Simulation summary

HfRhCuZn [I-4m2, no. 119] by DFT-LDA → cell volume per atom 14 Å^3/atom